Simulation summary

Formula	Case	Method	Remark	Result
amorphous indium gallium oxide with an atomic In:Ga ratio of 2:1	In atom (bonded to 5 O; to 6 O without the defect; 2.78 Å from the defect) at interstitial H (charge +1; as a hydroxyl; nearest metals In at 2.5 Å, In at 2.6 Å, In at 2.8 Å, Ga at 2.9 Å and In at 3.0 Å)	LAK on r2SCAN geometries	such values missed their lab check, which had only other elements; a learned potential made the glass; includes a lasting rearrangement of the glass	QCC C_Q for In-115 231 MHz
amorphous indium zinc oxide with an atomic In:Zn ratio of 5:1	In atom (bonded to 5 O; 3.69 Å from the defect) at interstitial H (charge -1; as H on metal; nearest metals In at 1.8 Å, In at 1.9 Å, In at 3.0 Å, In at 3.5 Å and Zn at 3.6 Å)	r2SCAN	such values missed their lab check, which had only other elements; a learned potential made the glass; usually not the lowest form at this charge	QCC C_Q for In-115 217 MHz; electric-field-gradient (EFG) asymmetry η 0.82
amorphous In-Ga-Zn oxide (In:Ga:Zn = 10:1:1)	In atom (bonded to 6 O; 3.89 Å from the defect) at an O vacancy holding one H (charge +1; as H on metal; the missing O was bonded to 2 In and 1 Ga; nearest metals Ga at 2.0 Å, In at 2.3 Å, In at 2.7 Å, Zn at 3.7 Å and Ga at 3.8 Å)	HSE06 on r2SCAN geometries	such values missed their lab check, which had only other elements; a learned potential made the glass	QCC C_Q for In-115 106 MHz
amorphous In-Ga oxide (In:Ga = 3:1)	In atom (bonded to 5 O; to 6 O without the defect; 2.75 Å from the defect) at an O vacancy (charge +2; the missing O was bonded to 4 In; nearest metals In at 2.2 Å, In at 2.4 Å, In at 2.7 Å, In at 2.7 Å and In at 3.3 Å)	LAK on r2SCAN geometries	such values missed their lab check, which had only other elements; a learned potential made the glass; includes a lasting rearrangement of the glass	QCC C_Q for In-115 -301 MHz
amorphous In-Ga-Zn oxide (In:Ga:Zn = 3:1:1)	In atom (bonded to 5 O; 3.61 Å from the defect) at an O vacancy with one H 3.9 Å away (charge +1; as H on metal; the missing O was bonded to 1 In and 3 Zn; the metals nearest to the vacant site are Zn at 2.0 Å, Zn at 2.1 Å, Zn at 2.4 Å, In at 2.5 Å and In at 3.0 Å)	r2SCAN	such values missed their lab check, which had only other elements; a learned potential made the glass	QCC C_Q for In-115 237 MHz; electric-field-gradient (EFG) asymmetry η 0.85
a-In–Ga–Zn–O with cation ratio In:Ga:Zn = 2:3:1	In atom (bonded to 6 O at 2.08 to 2.30 Å), quenched sample no. 5, free of defects	r2SCAN	such values missed their lab check, which had only other elements; a learned potential made the glass; the sign means little, as η is near 1	QCC C_Q for In-115 -257 MHz; electric-field-gradient (EFG) asymmetry η 0.90
amorphous In2O3	In atom (bonded to 5 O; 3.18 Å from the defect) at interstitial H (charge -1; as a hydroxyl; nearest metals In at 2.6 Å, In at 2.7 Å, In at 2.9 Å, In at 3.2 Å and In at 3.2 Å)	LAK on r2SCAN geometries	such values missed their lab check, which had only other elements; a learned potential made the glass; metals trap two of the electrons, and in HSE06 such forms are almost never as stable as charge +1; includes a lasting rearrangement of the glass	QCC C_Q for In-115 107 MHz
amorphous indium zinc oxide with an atomic In:Zn ratio of 2:1	In atom (bonded to 5 O at 2.07 to 2.22 Å), quenched sample no. 5, free of defects	r2SCAN	such values missed their lab check, which had only other elements; a learned potential made the glass; the sign means little, as η is near 1	QCC C_Q for In-115 106 MHz; electric-field-gradient (EFG) asymmetry η 0.97
amorphous In-Ga oxide (In:Ga = 1:2)	In atom (bonded to 5 O and 1 H; to 6 O without the defect; 2.32 Å from the defect) at an O vacancy holding one H (charge +1; as H on metal; the missing O was bonded to 2 In and 1 Ga; nearest metals Ga at 1.7 Å, In at 2.1 Å, In at 2.3 Å, Ga at 3.4 Å and Ga at 3.5 Å)	HSE06 on r2SCAN geometries	such values missed their lab check, which had only other elements; a learned potential made the glass	QCC C_Q for In-115 342 MHz
a-In–Ga–Zn–O with cation ratio In:Ga:Zn = 3:2:1	In atom (bonded to 6 O; 3.84 Å from the defect) at an O vacancy holding one H (charge +1; as H on metal; the missing O was bonded to 1 Ga and 3 Zn; nearest metals Ga at 1.8 Å, Zn at 2.1 Å, Zn at 2.4 Å, Zn at 2.5 Å and In at 3.2 Å)	r2SCAN	such values missed their lab check, which had only other elements; a learned potential made the glass	QCC C_Q for In-115 260 MHz; electric-field-gradient (EFG) asymmetry η 0.85
a-In–Ga–Zn–O with cation ratio In:Ga:Zn = 2:1:2	In atom (bonded to 6 O; to 5 O without the defect; 3.02 Å from the defect) at interstitial H (charge +1; as a hydroxyl; nearest metals In at 2.6 Å, Zn at 2.7 Å, In at 2.7 Å, Ga at 2.7 Å and In at 3.0 Å)	LAK on r2SCAN geometries	such values missed their lab check, which had only other elements; a learned potential made the glass	QCC C_Q for In-115 -337 MHz
amorphous In-Ga-Zn oxide (In:Ga:Zn = 5:1:6)	In atom (bonded to 6 O at 2.15 to 2.39 Å), defect-free, quenched sample 5	HSE06 on r2SCAN geometries	such values missed their lab check, which had only other elements; a learned potential made the glass	QCC C_Q for In-115 237 MHz
a-In–Ga–Zn–O with cation ratio In:Ga:Zn = 1:1:2	In atom (bonded to 5 O; 3.67 Å from the defect) at interstitial H (charge +1; as a hydroxyl; nearest metals Ga at 2.5 Å, In at 2.7 Å, Zn at 2.7 Å, Zn at 2.7 Å and Zn at 2.9 Å)	LAK on r2SCAN geometries	such values missed their lab check, which had only other elements; a learned potential made the glass	QCC C_Q for In-115 -131 MHz
reduced-density amorphous InGaZnO4 (ρ = 5.53 g cm⁻³)	In atom (bonded to 5 O; 3.66 Å from the defect) at an O vacancy with one H 4.3 Å away (charge +1; as H on metal; the missing O was bonded to 3 Ga and 1 Zn; the metals nearest to the vacant site are Ga at 2.1 Å, Zn at 2.2 Å, Ga at 2.4 Å, Ga at 2.5 Å and Ga at 3.1 Å)	HSE06 on r2SCAN geometries	such values missed their lab check, which had only other elements; a learned potential made the glass; the structure isn't a minimum in HSE06	QCC C_Q for In-115 346 MHz
a-In–Ga–Zn–O with cation ratio In:Ga:Zn = 2:1:3	In atom (bonded to 5 O and 1 H; to 6 O without the defect; 1.96 Å from the defect) at an O vacancy holding two H (charge 0; as two H on metals; the missing O was bonded to 3 In and 1 Zn; nearest metals In at 2.0 Å, In at 2.1 Å, Zn at 2.5 Å, In at 2.6 Å and Zn at 3.2 Å)	HSE06 on r2SCAN geometries	such values missed their lab check, which had only other elements; a learned potential made the glass	QCC C_Q for In-115 105 MHz
a-In–Ga–Zn–O with cation ratio In:Ga:Zn = 4:1:1	In atom (bonded to 4 O; to 5 O without the defect; 2.27 Å from the defect) at an O vacancy with one H 4.2 Å away (charge -1; as H on metal; the missing O was bonded to 1 In and 2 Ga; the metals nearest to the vacant site are Zn at 1.7 Å, In at 1.8 Å, In at 2.3 Å, In at 2.4 Å and Ga at 3.5 Å)	HSE06 on r2SCAN geometries	such values missed their lab check, which had only other elements; a learned potential made the glass; metals trap two of the electrons, and in HSE06 such forms are almost never as stable as charge +1	QCC C_Q for In-115 289 MHz